Calculated properties

a Si dangling bond (backed by two Si and one O) near the interface of Al2O3 on Si(001), 0.6 Å into the Si from interface 1, the upper (001) face of Si against Al2O3, total charge 0, reaction: Si• + H2O → Si-OH + H | LC-ωPBE (remark: one path at one site in one model; the released atom ends up bonded, not free; an end point may not be fully relaxed; not checked against measurements) | energy of the final state relative to the neutral dangling bond alone and H2O in the gas: -0.54 eV
gas-phase addition Nb((CH3)3CN)(N(CH3)2)3 + HCl → Nb((CH3)3CNH)(N(CH3)2)3Cl | ωB97M-V//ωB97X-D3(BJ) (remark: not checked against measurements) | reaction enthalpy at 298 K: -123.3 kJ/mol | Gibbs energy of reaction at 100 °C and 1 bar: -67.0 kJ/mol | Gibbs energy of reaction at 200 °C and 1 bar: -52.2 kJ/mol | Gibbs energy of reaction at 300 °C and 1 bar: -37.5 kJ/mol | Gibbs energy of reaction at 400 °C and 1 bar: -22.9 kJ/mol
amorphous InGaZnO4 of low density (5.53 g/cm³), Ga atom (bonded to 4 O; 3.89 Å from the defect) at an O vacancy holding one H (charge -1; as H on metal; the missing O was bonded to 1 In and 2 Ga; nearest metals Ga at 1.6 Å, In at 2.3 Å, Ga at 2.6 Å, Zn at 3.5 Å and Ga at 3.5 Å) | HSE06 on r²SCAN geometries (remark: such values missed their lab check; a learned potential made the glass; metals trap two of the electrons, and in HSE06 such forms are almost never as stable as charge +1; includes a lasting rearrangement of the glass) | quadrupole coupling C_Q of ⁷¹Ga: -15.5 MHz
Hf(NEt2)4 adsorbed on Si0.5Ge0.5(100)-(2×1), with one H on each dimer atom, coverage 0.41 per nm², intact | r²SCAN+rVV10 (remark: one random arrangement of the alloy) | shortest nonbonded distance from adsorbate H to surface Ge: 3.06 Å | largest change in Hf-N bond length on adsorption: 0.012 Å
Ru(cymene)(chd) adsorbed on Ru(10-15), chd: 1,3-cyclohexadiene, cymene: p-cymene | optB88-vdW//rev-vdW-DF2 (remark: the same calculation in rev-vdW-DF2 missed its lab check on binding energies) | harmonic free energy of adsorption at 10 Pa (200 °C): -4.12 eV | harmonic free energy of adsorption at 10 Pa (300 °C): -3.81 eV | harmonic free energy of adsorption at 10 Pa (400 °C): -3.50 eV
clean W(110) vs. amorphous SiO2 with 4.1 OH/nm², initial uptake of HfCl4 after the inhibitor isopropanol (100 Pa; a full layer wherever it stays), precursor at 10 Pa | transition-state theory on optB88-vdW//r²SCAN+rVV10 (no better than guessing on published processes) (remark: r2SCAN+rVV10 missed its lab check on sticking probabilities; first steps on ideal surfaces, not a film's selectivity; one patch of a glass that a learned potential made; the limits are for a further step that takes 1 s or no time; the slab has a lower form; this approach missed its lab check on selectivity; uptake on SiO2 is rough; uptake on W(110) is rough) | lower limit of log10 of the uptake rate on W(110) over that on SiO2 (250 °C): -11.8 | lower limit of log10 of the uptake rate on W(110) over that on SiO2 (350 °C): -12.7 | upper limit of log10 of the uptake rate on W(110) over that on SiO2 (250 °C): -10.7 | upper limit of log10 of the uptake rate on W(110) over that on SiO2 (350 °C): -9.6
bare (100) face of TiN vs. amorphous SiO2 with 4.1 OH per nm², initial uptake of bis(cyclopentadienyl)dihydridomolybdenum after the inhibitor bis(dimethylamino)dimethylsilane (100 Pa; a full layer wherever it stays), precursor at 10 Pa | transition-state theory on rev-vdW-DF2//r²SCAN+rVV10 (no better than guessing on published processes) (remark: this method missed its lab check on sticking probabilities; first steps on ideal surfaces, not a film's selectivity; one patch of a glass that a learned potential made; the slab has a lower form; this approach missed its lab check on selectivity; uptake on SiO2 is rough; uptake on TiN(100) may be too low) | log10 of the uptake rate on TiN(100) over that on SiO2 (150 °C): 32.5 | log10 of the uptake rate on TiN(100) over that on SiO2 (250 °C): 27.1
hydroxylated monoclinic ZrO2(001), with 7.5 bridging OH per nm², surface O atom (bonded to 4 Zr; 2.6 Å below the surface's top heavy atom; one of 8 alike) | HSE06 ΔSCF on r²SCAN+rVV10 geometries (remark: its lab check passed, but had no case like this) | core-level O 1s binding energy (from the vacuum level, calibrated to one measured line): 535.49 eV | core-level O 1s binding-energy shift (relative to the substrate's own line): 0.44 eV
α-quartz silica (No. 154), F_O-V_Si pair, charge +1, C1 symmetry, atom: the defect's F, with 1 Si as neighbours | r2SCAN (remark: further local modes may be missing) | on-site force constant (stiffest axis, with all other atoms held): 37.4 eV/Å² | on-site force constant (middle axis, with all other atoms held): 4.13 eV/Å² | on-site force constant (softest axis, with all other atoms held): 3.34 eV/Å²
TiN(111):F (one F in each N site of the next layer to grow), reaction F* + HfCl4 → Cl* + HfFCl3, 0.93 nm² cell | r²SCAN+rVV10 (remark: this method missed its lab check on barriers) | activation barrier (from the adsorbed state): 0.89 eV | transition-state energy (relative to the separated reactants): 0.45 eV
amorphous Si3N4 with 4.3 NH2 and 4.3 NH per nm², reaction N-H* + HfCl4 → N-HfCl3* + HCl at a full inhibitor layer of butyltrihydroxysilane (bound by Si(nBu)(OH)3 + NH2* → SiC4H11O3* + NH3; 3.4 per nm²), less one molecule per cell,, 1.16 nm² cell | HSE06-D3(BJ)//r²SCAN+rVV10 (remark: not checked against measurements; its edge-sharing tetrahedra may be unusually reactive; one patch of a glass that a learned potential made; the reference layer relaxed to a lower form; the separated products may be too high; the slab has a lower form) | reaction energy (from the separated reactants to the separated products): 0.52 eV
Si-terminated TaSi2(10-12) surface with one Si atom at 4.2 Å depth replaced by Ag | r²SCAN+rVV10 on rescaled rev-vdW-DF2 geometries (remark: the same calculation in rev-vdW-DF2 missed its lab check on pure metals) | substitution energy (Ag taken from solid Ag, Si returned to solid Si): 2.52 eV
the gas-phase dissociative ionization e⁻ + RuMeCl3 → RuMeCl2 + Cl⁺ + 2 e⁻ | PBE0-D3(BJ)//ωB97X-D3(BJ) (remark: not checked against measurements; a ground state's spin is unsure) | thermochemical threshold energy at 0 K: 15.50 eV
gas-phase reaction Ag(iPrCp) → Ag + iPrCp | a collision-limit estimate on ωB97M(2)//PBE0-D3(BJ) (remark: not checked against measurements) | log10 of an upper bound on the high-pressure rate constant in s⁻¹ (200 °C): 0.8 | log10 of an upper bound on the high-pressure rate constant in s⁻¹ (300 °C): 3.6 | log10 of an upper bound on the high-pressure rate constant in s⁻¹ (400 °C): 5.5
reaction of aqueous HF2⁻ with Si(SiH3)3-Br (a cluster model of Si after halogen etching) that breaks the Si-Br bond, 3 further explicit waters, etchant at 1 mol/L, associative path | DLPNO-CCSD(T)/CBS//B3LYP-D4 plus ωB97M-V/SMD solvation (remark: this method missed its lab check; the change with temperature is unreliable; rough, as its top isn't a saddle) | log10 of the Eyring rate per bond in s⁻¹ (80 °C, 1 mol/L of etchant): 6.4
the reaction CH3CH2NHCH3* → CH3NHCH2CH2* + H* on Ni(111) | rev-vdW-DF2 (remark: not checked against measurements) | reaction energy (each species adsorbed separately): 0.06 eV
Mo(CO)(NO)(ads) → Mo(NO)(ads) + CO(ads) on Mo(110) | rev-vdW-DF2 (remark: this method missed its lab check) | activation barrier from the adsorbed reactant: 1.24 eV
C (Fd-3m), interstitial C next to interstitial H, charge -1, Cs symmetry, atom: the defect's C, with 1 H and 3 C as neighbours | r2SCAN | single-atom (Einstein) wavenumber (stiffest axis, with all other atoms held): 1426 cm-1 | single-atom (Einstein) wavenumber (middle axis, with all other atoms held): 1267 cm-1 | single-atom (Einstein) wavenumber (softest axis, with all other atoms held): 1200 cm-1
N_O in the W(110)/a-Al2O3/W(110) stack with 6.2 excess O per nm², 1.2 Å from the electrode's outer plane at interface 1, at a site bonded to 1 Al + 3 W, 8.8×10¹³ per cm² | LAK (remark: one site in one model; only its sign was checked against measurements) | shift of the electron barrier (positive if the effective work function rises): 0.10 eV
amorphous 2:1:1 indium-gallium-zinc oxide, O atom (bonded to 1 Ga and 2 Zn; 2.59 Å from the defect) at an O vacancy (charge 0; the missing O was bonded to 1 In, 1 Ga and 2 Zn; nearest metals In at 1.5 Å, Ga at 1.8 Å, Zn at 1.8 Å, Zn at 2.8 Å and Ga at 3.7 Å) | HSE06 on r²SCAN geometries (remark: such values missed their lab check; a learned potential made the glass) | quadrupole coupling C_Q of ¹⁷O: 4.74 MHz
amorphous 1:1:2 indium-gallium-zinc oxide, Ga atom (bonded to 5 O at 1.93 to 2.00 Å), defect-free, quenched sample 1 | LAK on r²SCAN geometries (remark: such values missed their lab check; a learned potential made the glass) | quadrupole coupling C_Q of ⁷¹Ga: 18.1 MHz
2D SnSe (monolayer, SnS prototype), at +4% strain along the zigzag axis with the other axis held, relaxed from a polar start | r2SCAN (remark: not checked against measurements) | 2D stress along the armchair axis (positive if tensile): 0.61 N/m | 2D stress along the zigzag axis (positive if tensile): 1.36 N/m
vapor-phase oxidative addition reaction between Rh(acac)(CO) and CH3CH2I yielding Rh(C2H5)(acac)I(CO), acac: acetylacetonate | transition-state theory with Eckart tunneling on PW6B95-D3(BJ)//ωB97X-D3(BJ) (remark: the same calculation in ωB97M-V missed its lab check on rates; overstated, as the saddle lies below the reactants; may be far slower at low pressure; backside and radical paths weren't searched) | log10 of the rate constant in cm³ molecule⁻¹ s⁻¹ (100 °C, high-pressure limit): -10.9 | log10 of the rate constant in cm³ molecule⁻¹ s⁻¹ (200 °C, high-pressure limit): -11.9 | log10 of the rate constant in cm³ molecule⁻¹ s⁻¹ (300 °C, high-pressure limit): -12.5 | log10 of the rate constant in cm³ molecule⁻¹ s⁻¹ (400 °C, high-pressure limit): -12.9
reaction Al(CH3CH(CH2)CH3)3I* → Al(CH3CH(CH2)CH3)2I* + CH3CH(CH2)CH3* on Al-terminated γ-TiAl(110) | r²SCAN+rVV10//rev-vdW-DF2 (remark: the same calculation in rev-vdW-DF2 missed its lab check; the slab's lower magnetic state isn't used) | activation barrier from the adsorbed reactant: 0.53 eV